First-principles data

A nanosheet of Al4In2Te3Se3 was studied in PBE+D3(BJ) (remark: doubtful), where its electron affinity equals 3.48 eV. The (11-20) facet of caesium hexafluorobromate (CsBrF6) (R-3, no. 148) (t_film = 4.0 Å) was studied in r²SCAN+D3(BJ), where its electron affinity equals 4.37 eV. γ-YDS(010) (P21/c, no. 14) (t_film = 10.8 Å) was studied in AM05, where its electron affinity equals 1.81 eV. Within GGA-PBE, the (010) facet of zirconium titanate (ZrTiO4) (P2/c, no. 13) (t_film = 11.0 Å) is found to have an electron affinity of 2.84 eV.